Calculated properties

## diamond cubic elemental silicon (space group Fd3̄m), Ga on a lattice site complexed with Ni in an interstitial position (Ga_{Si}–Niᵢ), charge 0, spin 1/2, about Cs symmetry, nucleus: Si with 4 Si at 2.36 Å, 5.88 Å from the atom with the most spin, mean of 2 alike
HSE06 results
remark: the isotropic part lacks core polarization
weakest principal silicon-29 hyperfine coupling: -8.14 MHz
intermediate-magnitude principal value of the ²⁹Si hyperfine tensor: -8.50 MHz
largest-magnitude principal component of A(²⁹Si): -14.2 MHz